Formula; Symmetry; Functional; Remark; E_mix (ref. Ta3Fe and Ti3Fe, both Pm-3n) [meV per atom]
Fe2 Ta5 Ti1; P-4m2; r²SCAN-L; doubtful: it includes the strain energy of another functional's geometry; -5.761